Formula; Space group; System; Method; Remark; Result; experiment
GaSnSb; P-3m1; +3% uniaxial strain along [1-100]; HSE06 hybrid DFT; -; "elastic strain energy 6.069 meV atom⁻¹; uniaxial stress σ (positive in tension) 2.080 GPa"; -
LaS₆SbSn; P312; -; r2SCAN meta-GGA; doubtful; average electron effective mass 0.70 m₀; -
AuF₆Lu; R-3; -; DFT (PBEsol); without LO-TO splitting; highest-frequency Γ mode without LO–TO splitting 557 cm-1; -
ordered Ba₀.₈Sr₀.₂Te; R-3m; -; optB88-vdW; -; hole effective mass m_h* harmonically averaged over directions 0.392 m₀; -
Ge₂LaPt₂; I4/mmm; in the unit cell of LaFe₂Ge₂; HSE06 hybrid DFT; -; calculated electronic band gap 0.00 eV; unstrained Ge2LaPt2 (P21/c): band gap 0 eV (a metal, no gap)
AgNiPt₈; P2/m; -; DFT-LDA; -; "near-Fermi-level density of states (DOS, window half-width ≈ 0.4 eV) 1.427 states/eV per atom; spin polarization P close to the Fermi level -7.73 %; maximum atom-resolved spin moment 0.442 Bohr magnetons"; -
Au2GeTe3; Cmc21; -; vdW-DF-cx; doubtful: the cells may differ in a second way, such as a distortion that only some of them made, so their differences needn't come from the stated change; V/N 31.4 Å3/atom; -
Pb2SiGe3; P3m1; -; HSE06 hybrid DFT; -; near-Fermi-level density of states (DOS, window half-width ≈ 0.4 eV) 0.090 states/eV per atom; -
In4NSb2As; Pm; -; HSE06 hybrid DFT; -; ΔE_f -0.01 eV/atom; -
GaTaO₄ (gallium tantalate); Cmmm; -; HSE06 hybrid DFT; -; lowest zone-center optical phonon frequency (negative if imaginary) 94.52 cm-1; -
BaLa₂Zn₂; Cmmm; in the unit cell of BaCa₂Zn₂; r2SCAN meta-GGA; without LO-TO splitting; highest-frequency Γ mode without LO–TO splitting 157 cm-1; -
BeGaAlSe4; I-4; +1.6% biaxial strain in the (001) plane, other dimensions held; HSE06 hybrid DFT; -; calculated electronic band gap 2.63 eV; -
IrNi₄Zn₅; P4/mmm; -; MACE-MPA-0 (machine-learned potential); -; ΔE_f -0.23 eV/atom; -
HfNiSc; P4/nmm; -; PET-OMat-S (machine-learned potential); without LO-TO splitting; highest-frequency Γ mode without LO–TO splitting 247 cm-1; -
ordered Mg₀.₈Cd₀.₂S; I-4m2; -; PBEsol0; -; calculated electronic band gap 4.31 eV; -
Ba2N2F; C2/c; +2% biaxial strain in the (001) plane, other dimensions held; PET-MAD-S 1.6 (machine-learned potential); without LO-TO splitting; highest-frequency Γ mode without LO–TO splitting 1293 cm-1; -